Computed values

With HSE06 on r2SCAN geometries, we obtain for an O atom (bonded to 2 Ga and 1 Zn at 1.80 to 1.93 Å) in amorphous GaZnO_x (Ga/Zn = 2/1) (non-defective cell, melt-quench realization 4) (remark: such values missed their lab check; a learned potential made the glass) a nuclear quadrupole coupling constant C_Q of ¹⁷O of 5.47 MHz.